| Compound | Space group | Theory | Remark | Highest zone-center phonon [cm⁻¹] |
|---|---|---|---|---|
| PdSnS | P213 | GGA-PBEsol | without LO-TO splitting | 290 |
| Cs3AgF4 | #71 | GGA-PBEsol | without LO-TO splitting | 303 |
| Mn2ZrWO8 | Cmmm | SevenNet-0 (machine-learned potential) | not the ground state; without LO-TO splitting | 764 |
| Cr3C2 | #167 | r²SCAN | without LO-TO splitting | 706 |
| Ru3Pt2Ni | P3m1 | r²SCAN | without LO-TO splitting | 283 |
| Ti3FeRh2 | #123 | GGA-PBEsol | without LO-TO splitting | 307 |
| InAl2P2As | #186 | PET-OMat-S (machine-learned potential) | without LO-TO splitting | 427 |
| Rb4NiO4 | C2/m | MACE-MPA-0 (machine-learned potential) | without LO-TO splitting | 510 |
| ZrNbSb | #62 | MACE-MPA-0 (machine-learned potential) | without LO-TO splitting | 228 |
| Sn3Sb2Se6 | #162 | GGA-PBEsol | without LO-TO splitting | 175 |
| Ti2TaNb3 | #2 | GGA-PBEsol | without LO-TO splitting | 218 |
| Y2NiP | Amm2 | SevenNet-0 (machine-learned potential) | without LO-TO splitting | 256 |